Calculated properties

| Compound | Symmetry | System | Functional | Unrelaxed defect formation energy [eV] | net magnetic moment change Δμ [μB] |
|---|---|---|---|---|---|
| BiS$_2$ | C2/m | neutral point defect V$_\text{S}$, site 4i at 0.42 0 0.47, S-rich | r²SCAN+rVV10 | 1.37 | 0.0 |
| BaRuO$_4$ | P2$_1$/c | neutral point defect V$_\text{O}$, site 4e at 0.4 0.23 0.13, O-rich | r2SCAN | 2.95 | 0.0 |
| Y2O2(CN2) | P-3m1 | neutral O vacancy, O-rich | r2SCAN | 7.01 | 0.0 |
| RbUO2(NO3)3 | R-3c | neutral N vacancy, N-rich | r2SCAN | 7.23 | 1 |